CaC2-type YC2, -3% uniaxial strain along [001], other dimensions held | DFT-PBEsol | resistivity–mean free path product in the basal plane 11.81 10⁻¹⁶ Ω m² | bulk resistivity × MFP, c direction 7.754 10⁻¹⁶ Ω m² | energy relative to the unstrained structure 21.28 meV per atom | applied uniaxial stress (σ > 0 for tension) -18.11 GPa
ε-ZrH2 (space group I4/mmm) | DFT-PBEsol | resistivity–mean free path product in the basal plane 20.30 10⁻¹⁶ Ω m² | bulk resistivity × MFP, c direction 17.80 10⁻¹⁶ Ω m²
tetragonal LaC2, at 12 GPa | DFT-r2SCAN | resistivity–mean free path product in the basal plane 13.84 10⁻¹⁶ Ω m² | bulk resistivity × MFP, c direction 9.012 10⁻¹⁶ Ω m²
fcc Ca (space group Fm-3m), -1.5% biaxial strain in the (001) plane | DFT-r2SCAN | resistivity–mean free path product in the basal plane 12.65 10⁻¹⁶ Ω m² | bulk resistivity × MFP, c direction 13.12 10⁻¹⁶ Ω m² | energy relative to the unstrained structure 1.100 meV per atom | mean in-plane stress (negative in compression) -0.297 GPa
intermetallic InAuPdCu (space group P3m1), on the lattice of InAuPdSn | DFT-PBEsol | resistivity–mean free path product in the basal plane 13.16 10⁻¹⁶ Ω m² | bulk resistivity × MFP, c direction 13.11 10⁻¹⁶ Ω m²
intermetallic CuRu3Al2 (space group P-3m1) | DFT-PBEsol | resistivity–mean free path product in the basal plane 7.181 10⁻¹⁶ Ω m² | bulk resistivity × MFP, c direction 9.066 10⁻¹⁶ Ω m² | Hill-averaged Poisson ratio 0.296 | longitudinal wave velocity of the polycrystalline aggregate 6.415 km/s | polycrystalline transverse sound velocity 3.453 km/s | Debye temperature from elastic constants 488.8 K
face-centered tetragonal In | DFT-r2SCAN | resistivity–mean free path product in the basal plane 6.689 10⁻¹⁶ Ω m² | bulk resistivity × MFP, c direction 7.823 10⁻¹⁶ Ω m²
TaN (tantalum nitride) (space group P63mc) | DFT-r2SCAN | resistivity–mean free path product in the basal plane 46.89 10⁻¹⁶ Ω m² | bulk resistivity × MFP, c direction 47.13 10⁻¹⁶ Ω m² | E − E(WC-type) 430.5 meV per atom
3R-CaSi2 (space group R-3m) | DFT-PBE | resistivity–mean free path product in the basal plane 41.81 10⁻¹⁶ Ω m² | bulk resistivity × MFP, c direction 36.35 10⁻¹⁶ Ω m²
HfAl2 (space group I4/mmm) | DFT-PBEsol | resistivity–mean free path product in the basal plane 11.36 10⁻¹⁶ Ω m² | bulk resistivity × MFP, c direction 17.61 10⁻¹⁶ Ω m²
intermetallic RhPtNiAl3 (space group P4mm) | DFT-PBEsol | resistivity–mean free path product in the basal plane 11.65 10⁻¹⁶ Ω m² | bulk resistivity × MFP, c direction 13.71 10⁻¹⁶ Ω m² | Hill-averaged Poisson ratio 0.345 | longitudinal wave velocity of the polycrystalline aggregate 5.536 km/s | polycrystalline transverse sound velocity 2.690 km/s | Debye temperature from elastic constants 381.9 K
intermetallic TaW2 (space group P-3m1) | DFT-r2SCAN | resistivity–mean free path product in the basal plane 9.120 10⁻¹⁶ Ω m² | bulk resistivity × MFP, c direction 9.011 10⁻¹⁶ Ω m²